Calculated properties

Sn3Si5C4Ge4 (Cm)
functional: DFT (LDA)
remark: doubtful: it includes the strain energy of another functional's geometry
formation energy referenced to the Pmc21 phases of Si2CGe and Sn2CGe: -29.71 meV per atom